First-principles data

Task: estimate the DFT-r2SCAN result for an In atom (with a share of the trapped electrons; neighbours O at 2.08, 2.13, 2.21 and 2.30 Å; nearest metal Zn at 2.96 Å; 1.92 Å from the defect) at an O vacancy (charge 0; the missing O was bonded to 2 In and 2 Zn; nearest metals Zn at 1.7 Å, In at 1.9 Å, In at 2.1 Å, Zn at 2.6 Å and Zn at 3.2 Å) in melt-quenched amorphous InGaZnO4 (quench rate 270 K/ps) (remark: a learned potential made the glass).
Answer: defect-induced increase in the s-electron population of the atom's sphere 0.08